Computed values

- gaseous [InBr3]2, name: indium tribromide dimer: ωB97M-V without VV10//ωB97X-D3(BJ) (remark: not checked against measurements) electronic contribution to the mean static polarizability 29.7 Å3
- W(100) without adsorbates, one impact of a neutral 15 eV He atom, incident along the normal, on a line that passes 0.19 Å from W 1.5 Å below the top and 0.21 Å from W 4.7 Å below the top, slab at 0 K, depths below the host's highest atom, negative above it: r2SCAN molecular dynamics (remark: one trajectory, not a mean) potential energy gain after 79.3 fs 0.76 eV
- orthorhombic ZrPbO₃ [Pbam], Mg_Pb, at the 4g position with 4 O nearest neighbors at 2.50 Å on average, using the elemental phases as reservoirs: rev-vdW-DF2 with HSE06 band edges (remark: not checked against measurements) energy of defect formation with the Fermi level at the gap centre -2.08 eV, most stable charge state with the Fermi level at midgap 0.00 e
- a-Al₂O₃/a-SiO₂ stack, O atom (bonded to 3 Al at 1.78 to 1.85 Å; 2.5 Å from the defect's centre; 0.7 Å into the amorphous Al2O3 from the interface) at interstitial H (charge -1; 0.3 Å into the amorphous SiO2 from the interface) in a stack: HSE06 ΔSCF (remark: atoms' shifts narrowly missed their lab check; one small model of the interface; includes a wider rearrangement of the stack; atoms move off their sites) O 1s BE shift (reference: mean peak position inside the amorphous Al₂O₃, defect absent) -0.74 eV
- aqueous cleavage of the Zn-O bond of Zn(OH)(H2O)2-OZn(OH)(H2O)2 (a cluster model of an oxide of In, Ga, Zn or Sn, such as IGZO or ITO) by Cl⁻, 3 additional explicit H₂O, etchant at 1 mol L⁻¹, path starting with binding of the new group at the metal center: PBE0-D3(BJ)/SMD//B3LYP-D4 (remark: this method missed its lab check; the metal has fewer neighbors than in many solids, so may react far more easily than its film; the metal may hold too few waters; ωB97M-V's barriers on metals are below measured ones; forms with a further bridge, which can be much lower, were left out) activation free energy at 25 °C (largest rise from the reactants or any earlier minimum) 42.3 kJ mol⁻¹, log10(k_Eyring/s⁻¹) per bond at 25 °C with 1 mol/L etchant 5.4
- reaction Ta(HCl)N* → TaN* + HCl* on N-terminated ε-TaN(10-11): harmonic transition-state theory on rev-vdW-DF2 (remark: this method missed its lab check on barriers; freeing the products takes more than this barrier; only an estimate, as no saddle converged; a reactant or product has no intact minimum) log10 k_fwd (s⁻¹) at 200 °C 12.0, log10 k_fwd (s⁻¹) at 300 °C 12.2, log10 k_fwd (s⁻¹) at 400 °C 12.3
- 2×1 reconstruction of the clean Si(001) surface, reaction GeH3SiH3(g) → GeH3* + SiH3* (dissociative adsorption; the two halves go to opposite ends of two neighbouring dimers) at whichever two nearby dimer atoms give the lowest path (bare Si and bare Si), 2.36 nm² supercell: transition-state theory on rev-vdW-DF2//r2SCAN+rVV10 (remark: r2SCAN+rVV10 missed its lab check on barriers; other bonds change too) log₁₀ of the rate of crossing the barrier from the gas, per free site, in s⁻¹, at p = 1 Torr and T = 400 °C 3.1, log₁₀ of the rate of crossing the barrier from the gas, per free site, in s⁻¹, at p = 1 Torr and T = 600 °C 2.9, log₁₀ of the rate of crossing the barrier from the gas, per free site, in s⁻¹, at p = 1 Torr and T = 800 °C 2.7, log₁₀ of the rate of crossing the barrier from the gas, per free site, in s⁻¹, at p = 1 Torr and T = 1000 °C 2.7, log10 k (s⁻¹) for barrier crossing from the adsorbed state, 400 °C 9.6, log10 k (s⁻¹) for barrier crossing from the adsorbed state, 600 °C 10.3
- clean TiN (100) facet, inhibitor layer of thiophene (bound by thiophene → C4H3S* + ½ H2), surface cell area 1.78 nm²: RPBE//r2SCAN+rVV10 (remark: r2SCAN+rVV10 missed its lab check on layers' densities and losses; its electronic state is in doubt; this layer may not form) differential adsorption reaction energy per molecule, 0 → 0.6 molecules/nm² (negative = exothermic) 0.53 eV, differential adsorption reaction energy per molecule, 0.6 → 1.1 molecules/nm² (negative = exothermic) 0.63 eV, differential adsorption reaction energy per molecule, 1.1 → 1.7 molecules/nm² (negative = exothermic) 0.50 eV, differential adsorption reaction energy per molecule, 1.7 → 2.2 molecules/nm² (negative = exothermic) 0.81 eV, differential adsorption reaction energy per molecule, 2.2 → 2.8 molecules/nm² (negative = exothermic) 0.69 eV, differential adsorption reaction energy per molecule, 2.8 → 3.4 molecules/nm² (negative = exothermic) 1.18 eV
- pristine monoclinic HfO₂(-111), one impact of a neutral 25 eV He atom, incident along the normal, aimed at a point 0.1 Å from the highest Hf atom, on a line that passes 1.69 Å from O at the top and 0.10 Å from Hf 0.9 Å below the top, slab at 0 K, depths below the host's highest atom, negative above it: r2SCAN molecular dynamics (remark: one trajectory, not a mean) potential energy gain after 13.4 fs 0.30 eV, potential energy gain after 15.4 fs 0.15 eV, potential energy gain after 17.3 fs 0.19 eV, potential energy gain after 57.4 fs 1.35 eV
- β-Ga₂O₃ [C2/m], Cuᵢ: r2SCAN with HSE06 band edges (remark: a lower state may be missing; less sure for a partly filled d or f shell; the host's gap may be too narrow) (2+/+) double donor level above the valence band 1.29 eV, (2+/+) double donor level below the conduction band 2.90 eV
- InGaZnO₄ in a low-density amorphous state at 5.24 g/cm³, O atom (bonded to 1 In, 1 Ga and 1 Zn; 3.23 Å from the defect) at an O vacancy (charge 0; the missing O was bonded to 2 In and 2 Zn; nearest metals In at 1.7 Å, Zn at 1.9 Å, In at 2.1 Å, Zn at 2.1 Å and Ga at 3.4 Å): LAK on r2SCAN geometries (remark: such values missed their lab check; a learned potential made the glass) ¹⁷O quadrupole coupling C_Q (eQV_zz/h) 4.23 MHz
- sigma 13 symmetric [-111] tilt grain boundary on the (431) plane of face-centred cubic Cu: r2SCAN (remark: this method missed its lab check) γGB 0.94 J m⁻², interfacial excess volume per unit area 0.28 Å
- tetragonal Pd₂BaP₂ [P4/mmm], r2SCAN-relaxed structure: r2SCAN + Boltzmann transport with a constant relaxation time (remark: this method missed its lab check on Hall coefficients for a constant mean free path; so anisotropic that a polycrystal's value can lie far from the mean) ordinary Hall coefficient for B ∥ a and ωcτ ≪ 1 at 295 K (RH < 0 for electrons) 3.76 ×10⁻¹⁰ m³/C, normal Hall coefficient at 295 K in a weak magnetic field parallel to c (negative for n-type conduction) -1.51 ×10⁻¹⁰ m³/C, direction-averaged ordinary low-field Hall coefficient RH at 295 K (negative for electrons) 2.00 ×10⁻¹⁰ m³/C
- gaseous AsCl2(OEt), name: dichloro(ethoxy)arsine: ωB97M-V//ωB97X-D3(BJ) (remark: the ion is at best metastable) ΔE_relax (cation, neutral geometry → cation geometry) -0.73 eV
- w-Al₀.₆₇Sc₀.₃₃N:La with La at 16.7% of cation sites, (0001) film, -3% biaxial strain, Al₂₄Sc₁₆La₈N₄₈ SQS cell, homogeneous polarization switching via the h-BN-like structure: r2SCAN+rVV10 (remark: not checked against measurements) ferroelectric switching energy barrier 379.0 meV per formula unit, E_reversed − E_initial (dopants fixed in place) 1.1 meV per formula unit, spontaneous polarization Ps (half the switched charge along c) 112.7 μC cm⁻²
- gaseous Nb(NtBu)⁻, triplet, anion of: (tert-butylimido)niobium: ωB97X-D3(BJ) ZPE correction 3.422 eV
- pristine β-Si₃N₄(0001), C atom (in C2H5O; bonded to 3 H and C) of reacted EtOH (split into C2H5O (on Si) and H (on N)), coverage 0.67 × 10¹⁴ cm⁻²: r2SCAN+rVV10 (remark: the surface is metastable, as it has a lower form; other products may be lower) bonded C–H distance 1.09 Å, d_C-C 1.51 Å, height relative to the topmost heavy atom of the surface before adsorption 3.2 Å
- SiH₃OH* → SiH₂OH* + H* on Ru(10-15): optB88-vdW//rev-vdW-DF2 (remark: the same calculation in rev-vdW-DF2 missed its lab check; it probably has a faster way to split; no saddle, as the path falls straight to the products; a reactant or product has no intact minimum) top of the proposed energy profile, with the gas-phase reactant as the zero of energy -2.65 eV
- rutile TiO2 with 1 Al for Ti and 1 interstitial H in 8 formula units, lowest arrangement found, stress-free, space group P1, the ideal rutile cell's axes a ≤ b: LDA (remark: not checked against measurements; undoped rutile TiO2 comes out much too soft; includes local shifts around the defects) site-averaged Ti polar displacement δa 0.029 Å, average polar displacement of Ti along b 0.008 Å, average Ti polar off-centering along c 0.046 Å, P_ion (formal charges) 8.9 μC cm⁻²
- the reaction CH3O* → CH3* + O* on Rh(111): optB88-vdW//rev-vdW-DF2 (remark: the same calculation in rev-vdW-DF2 missed its lab check) reaction barrier measured from the adsorbed reactant 1.34 eV
- reaction chain-C6* → CCCCC* + C* on Al/Co-terminated CoAl(110), chain-C6: a chain of bare carbon atoms: harmonic transition-state theory on optB88-vdW//rev-vdW-DF2 (remark: the same calculation in rev-vdW-DF2 missed its lab check on barriers) log10 k_fwd (s⁻¹) at 200 °C -3.0, log10 k_fwd (s⁻¹) at 300 °C -0.3, log10 k_fwd (s⁻¹) at 400 °C 1.6, log10 of the reverse rate constant in s⁻¹ at 300 °C, per site at unit coverages 2.3
- Ge3≡Ge• dangling bond near the GeO₂/Ge(001) interface, 0.9 Å into the Ge from interface 1, total charge 0, reaction: Ge• + HF → Ge-F + H: r2SCAN (remark: one path at one site in one model; a route with other bond changes is lower; may include a change elsewhere in the stack; not checked against measurements) Ea,fwd 1.83 eV
- a 5-layer stack of MoS2 in AbA CaC BcB CbC BcB stacking, sites lettered from the bottom, anions in capitals: optB86b-vdW (remark: not checked against measurements) mean on-site electrostatic potential of layer 2 with respect to that of layer 1 (layers labeled from the bottom) 66.6 mV, mean on-site electrostatic potential of layer 3 with respect to that of layer 2 (layers labeled from the bottom) 58.0 mV, mean on-site electrostatic potential of layer 4 with respect to that of layer 3 (layers labeled from the bottom) -0.3 mV, mean on-site electrostatic potential of layer 5 with respect to that of layer 4 (layers labeled from the bottom) -7.6 mV
- cubic AlNi [Pm-3m], Pᵢ: r2SCAN (remark: may depend on the cell's size) defect relaxation volume (216-site supercell) 24.6 Å3, distance from the point-defect atom to the closest nickel atom 2.07 Å